Calculated properties

Compound & Symmetry & Case & Method & Result \\
\hline
zinc-blende ZnS & F-43m & interstitial P & r2SCAN & Q$_{Bader}$(P), q = +3 0.76 e; Q$_{Bader}$(P), q = +2 0.54 e; Q$_{Bader}$(P), q = +1 0.24 e; Q$_{Bader}$(P), q = 0 -0.05 e; Q$_{Bader}$(P), q = -1 -0.31 e \\
α-Al2O3 & R-3c & P on O's site & r2SCAN & Q$_{Bader}$(P), q = +3 0.75 e \\
B4C & Cm & interstitial P & r2SCAN & Q$_{Bader}$(P), q = +1 -1.01 e \\